With r2SCAN, we obtain for V8N in C2/m a formation energy of -0.36 eV per atom. With r2SCAN, we obtain for TaRu3 in P6_3/mmc a formation energy of -0.19 eV per atom. With r2SCAN+rVV10, we obtain for Cu8Hg4TcSi3Te8Se8 in C2 a formation energy of -0.18 eV per atom. With r2SCAN, we obtain for KNaSmNbO5 in P4/nmm a formation energy of -2.93 eV per atom.